| Formula | Space group | Case | Theory | Remark | Result |
|---|---|---|---|---|---|
| InGaAlP3 | P3m1 | - | GGA-PBEsol | - | harmonic average of the effective mass of holes over crystal directions 0.248 mₑ; G_Hill 41.60 GPa; aggregate Young's modulus Y (VRH) 106.0 GPa; C11 140.9 GPa; C12 49.85 GPa |
| orthorhombic Cs2Te3 | Cmc21, #36 | [100], [010] shear strain component = +0.75% | PBE+D3(BJ) | - | harmonic average of the effective mass of holes over crystal directions 1.042 mₑ |
| tetragonal Zn2CdHgS4 | P-42m, #111 | - | GGA-PBE | - | harmonic average of the effective mass of holes over crystal directions 0.258 mₑ |
| Pb2ZrHfO6 | Fm-3m | - | GGA-PBEsol | doubtful | harmonic average of the effective mass of holes over crystal directions 0.717 mₑ |
| Hf3ZrO8 | Amm2 | +0.8% uniaxial strain along [100] | r²SCAN+rVV10 | doubtful | harmonic average of the effective mass of holes over crystal directions 1.196 mₑ |
| rhombohedral Li2TaNbO6 | R3, #146 | +1.6% biaxial strain parallel to (0001) | AM05 | - | harmonic average of the effective mass of holes over crystal directions 2.097 mₑ; strain energy E_s 3.503 meV atom⁻¹; average in-plane stress (tensile positive) 3.245 GPa |
| orthorhombic GeSi3O8 | Cmmm, #65 | under uniaxial strain of -1.5% in the [010] direction | GGA-PBE | - | harmonic average of the effective mass of holes over crystal directions 1.281 mₑ; strain energy E_s 3.152 meV atom⁻¹; uniaxial tensile stress (negative in compression) -7.596 GPa |
| Ge3N4 | P31c | +1.2% uniaxial strain along [0001] | GGA-PBEsol | doubtful | harmonic average of the effective mass of holes over crystal directions 1.409 mₑ |
| hexagonal In2GaAlO6 | P-6m2, #187 | -1.5% biaxial strain parallel to (0001) | PBE+D3 | doubtful | harmonic average of the effective mass of holes over crystal directions 2.082 mₑ |
| tetragonal Ca2PbSnF8 | P4mm, #99 | - | PBE+D3(BJ) | - | harmonic average of the effective mass of holes over crystal directions 2.250 mₑ |
| trigonal Ga3PAs2 | P3m1, #156 | [0001], [1-100] shear strain component = +2.25% | RPBE | - | harmonic average of the effective mass of holes over crystal directions 0.111 mₑ |
| rhombohedral Al4Ga3As7 | R3m, #160 | [1-100], [0001] shear strain component = +1.5% | LDA | - | harmonic average of the effective mass of holes over crystal directions 0.124 mₑ |
| trigonal Al3P2As | P3m1, #156 | - | GGA-PBEsol | - | harmonic average of the effective mass of holes over crystal directions 0.306 mₑ; G_Hill 43.63 GPa; aggregate Young's modulus Y (VRH) 111.1 GPa; C11 148.7 GPa; C12 52.98 GPa |
| monoclinic Ga2AlSbAs2 | Cm, #8 | - | SCAN | - | harmonic average of the effective mass of holes over crystal directions 0.119 mₑ |
| rhombohedral Ti2Si3C5 | R3m, #160 | +3% biaxial strain parallel to (0001) | GGA-PBE | - | harmonic average of the effective mass of holes over crystal directions 1.686 mₑ; strain energy E_s 24.80 meV atom⁻¹; average in-plane stress (tensile positive) 10.94 GPa |
| monoclinic TiSi2O6 | C2, #5 | -3% biaxial strain parallel to (001) | WC | - | harmonic average of the effective mass of holes over crystal directions 2.690 mₑ |
| cubic K3LaI6 | Fm-3m, #225 | in the K3LaBr6 lattice | GGA-PBEsol | doubtful | harmonic average of the effective mass of holes over crystal directions 0.977 mₑ |
| rhombohedral Sc3AlO6 | R3, #146 | - | GGA-PBE | doubtful | harmonic average of the effective mass of holes over crystal directions 1.335 mₑ |
| PbMg5S2Se4 | Cm | - | r²SCAN+rVV10 | - | harmonic average of the effective mass of holes over crystal directions 0.776 mₑ |
| orthorhombic Ba3ZrTi2O9 | Pmm2, #25 | - | r²SCAN | doubtful | harmonic average of the effective mass of holes over crystal directions 1.350 mₑ |
| monoclinic MgZnO2 | Cm, #8 | P = 3 GPa | GGA-PBEsol | - | harmonic average of the effective mass of holes over crystal directions 0.855 mₑ |
| trigonal InBN2 | P3m1, #156 | - | GGA-PBE | - | harmonic average of the effective mass of holes over crystal directions 0.357 mₑ |
| K2NiF4-type Ca2SiO4 | - | +2% biaxial strain parallel to (110) | LDA | doubtful | harmonic average of the effective mass of holes over crystal directions 1.078 mₑ |
| orthorhombic Cs3Cl2Br | Immm, #71 | under uniaxial strain of -1.2% in the [100] direction | vdW-DF-cx | doubtful | harmonic average of the effective mass of holes over crystal directions 1.664 mₑ |
| cubic HgSO4 | F-43m, #216 | P = 2 GPa | GGA-PBEsol | - | harmonic average of the effective mass of holes over crystal directions 5.497 mₑ |
| orthorhombic MgSc2SnO6 | Imm2, #44 | - | LAK | - | harmonic average of the effective mass of holes over crystal directions 1.334 mₑ |
| rhombohedral Ge3Si3N8 | R3, #146 | [0001], [11-20] shear strain component = +1.5% | AM05 | doubtful | harmonic average of the effective mass of holes over crystal directions 1.253 mₑ |
| In2AlP3 | I-4m2 | - | PBEsol+D3 | - | harmonic average of the effective mass of holes over crystal directions 0.188 mₑ |
| alpha-Ga4GeO8 | C2/m, #12 | [010], [001] shear strain component = +6.75% | GGA-PBEsol | - | harmonic average of the effective mass of holes over crystal directions 2.920 mₑ; strain energy E_s 13.02 meV atom⁻¹; τ 5.584 GPa |
| Ba2LaSbO6 | R-3 | -1% biaxial strain in the (0001) plane | r²SCAN | - | harmonic average of the effective mass of holes over crystal directions 7.475 mₑ; strain energy E_s 2.091 meV atom⁻¹; average in-plane stress (tensile positive) -2.063 GPa |
| cubic RbCsPtI6 | F-43m, #216 | - | GGA-PBEsol | doubtful | harmonic average of the effective mass of holes over crystal directions 0.747 mₑ |
| trigonal LaYO3 | P-3m1, #164 | -1.6% biaxial strain parallel to (0001) | r²SCAN+D3(BJ) | - | harmonic average of the effective mass of holes over crystal directions 6.301 mₑ |